DFT results

Compound, Symmetry, Case, Theory, Remark, Result
Al–I bond cleavage AlI* → Al* + I* on the Al/Rh-terminated (110) face of RhAl, -, -, harmonic transition-state theory on r2SCAN+rVV10//rev-vdW-DF2, the same calculation in rev-vdW-DF2 missed its lab check on barriers, "log10 of the forward rate constant in s⁻¹ (200 °C) 7.0; log10 of the forward rate constant in s⁻¹ (300 °C) 7.9; log10 of the forward rate constant in s⁻¹ (400 °C) 8.5; log10 of the backward rate constant in s⁻¹ (300 °C, per site at unit coverages) 8.1; log10 of the reaction probability per collision from the gas (300 °C) 0.0"
MoP, P-6m2, "free-standing 0.83 nm diameter [2-1-10] nanowire, 12 atoms per repeat, as Mo6P6", r²SCAN, "magnetic here, unlike the bulk, perhaps spuriously; functionals differ widely on its moments", largest atomic magnetic moment 0.89 μB; lowest atomic magnetic moment (negative if opposed to the largest) -0.09 μB; net sum of the atomic magnetic moments (per 12-atom cell) 0.67 μB
"one Mo atom on free-standing monolayer 1H-MoS2 with one S vacancy in the upper face, at 4% biaxial tension", -, -, HSE06+rVV10 on r2SCAN+rVV10 geometries, the same calculation in r2SCAN+rVV10 missed its lab check, "binding energy (at its deepest site, against the free atom, positive if bound) 4.55 eV; energy relative to an adatom on the pristine sheet (at its deepest site) -2.65 eV"
a-SiCN:H with 39 at.% H (modeled as Si36N22C28H54), -, "reaction Si-N + CH3OH → Si-OCH3 + H-N of one molecule with one Si-N bond, attack at the Si of one SiN4 unit, on a typical 1.76 Å bond whose leaving N is linked to 1 H and 2 Si at 112° and 113° to it", r2SCAN+rVV10, the glass is a bond-switching model, zero-point correction to the energy of the molecule beside the bond before it reacts (relative to the free gas and the empty glass) 0.05 eV
pair of neutral Xe and Ir atoms in vacuum, -, "lowest-energy state found, μ > 0 for Ir(δ+) polarity", scalar-relativistic r2SCAN, -, dipole moment (0.9 Å apart) 4.44 D; dipole moment (1 Å apart) -1.36 D; dipole moment (1.1 Å apart) -1.93 D; dipole moment (1.2 Å apart) -0.95 D; dipole moment (1.3 Å apart) -0.27 D; dipole moment (1.4 Å apart) 0.08 D
hafnium orthosilicate, I41/amd, "pair made of an interstitial H atom and F on the O site, charge 0, atom: O with 1 Si at 1.65 Å and 2 Hf at 2.09 to 2.15 Å, 2.2 Å from the defect", r²SCAN, -, Bader charge of O (ground state) -1.45 e; change in the Bader charge of O (from the perfect crystal) 0.03 e
a Si dangling bond (backed by two Si and one O) near the interface of HfO2 on Si(001), -, "0.4 Å into the Si from interface 1, the upper (001) face of Si against HfO2, total charge 0, reaction: Si• + H2O → Si-OH + H", r²SCAN, "one path at one site in one model; the released atom ends up bonded, not free; not checked against measurements", energy of the initial state relative to the neutral dangling bond alone and H2O in the gas -0.38 eV; energy of the transition state relative to the neutral dangling bond alone and H2O in the gas 0.93 eV; energy of the final state relative to the neutral dangling bond alone and H2O in the gas -0.72 eV
indium(III) phosphide, F-43m, "relaxed shear on the (111) plane in the [11-2] direction at a fixed hydrostatic pressure of −2 GPa, stress and strain measured from equilibrium at that pressure", r²SCAN, -, strain enthalpy (at 42% shear strain) 250.4 meV/atom; strain enthalpy (at 45.5% shear strain) 281.2 meV/atom; strain enthalpy (at 49% shear strain) 310.7 meV/atom